We ran DFT-HSE06 on AgTa3O8 (C2/c) and found that its calculated band gap Eg is 3.69 eV.
We ran DFT-r2SCAN on hexagonal Ta2N (20-21) (#162) and found that its WF is 3.65 eV.